Computed values

- Sr2PtAu (space group P4/mmm): HSE calculated E_gap 0.0 eV
- K2CuIrH6 (space group P-3m1): HSE calculated E_gap 3.2 eV
- AgCu5 (space group P4/mmm), external pressure of 10 GPa: HISS calculated E_gap 0.0 eV
- RbAgS (space group P-6m2): HSE calculated E_gap 1.3 eV
- Mg2SeTe (space group R-3m), uniaxial strain ∥ [1-100]: +1%: HSE calculated E_gap 1.1 eV
- TiSi4TaC6 (space group P3m1), (10-10) in-plane biaxial strain of -1.2%: HSE calculated E_gap 0.0 eV
- Pb2AlNbO6 (space group Fm-3m), +1.2% shear strain between [001] and [110]: TASK calculated E_gap 3.5 eV
- Cd4MgSTe4 (space group R3m): HSE calculated E_gap 1.3 eV
- Ca3CoC4 (space group C2/m): AM05 calculated E_gap 0.0 eV
- MoW3O12 (space group Cm): PBE0 calculated E_gap 3.3 eV
- TaSb4 (space group C2/c), in the unit cell of VSb4: HISS (remark: doubtful: it relaxed to a cell whose proportions differ from the given one's by over 8%) calculated E_gap 0.0 eV
- W2GaP (space group P4mm): SOGGA11 calculated E_gap 0.0 eV
- MgTaSb (space group P4/nmm), in the unit cell of MgHfSb: HSE calculated E_gap 0.0 eV
- CaTl2Te4 (space group Cccm), on the lattice of CaIn2Te4: TASK (remark: doubtful: the gap is so narrow that the bands may be crossed or inverted) calculated E_gap 0.1 eV
- gray As (space group R-3m), -3% uniaxial strain along [11-20]: HISS calculated E_gap 0.0 eV; vs experimental value: unstrained As (amorphous): band gap 1.18 eV (300 K)
- NaGaSnO4 (space group I-4), in the unit cell of NaGaGeO4: MS1 calculated E_gap 2.8 eV